First-principles data

HISS gives extra Ga atom at an interstitial site near the amorphous HfO$_{2}$/amorphous In$_{3}$GaZn$_{2}$O$_{8}$ interface (0.6 Å into the amorphous In3GaZn2O8 from interface 2, bonded to 6 O at charge +3) (remark: one site in one model; shallow levels aren't counted; includes a wider rearrangement of the stack) a most stable charge state over the full E$_{F}$ range of the a-In$_{3}$GaZn$_{2}$O$_{8}$ bandgap of 3 e.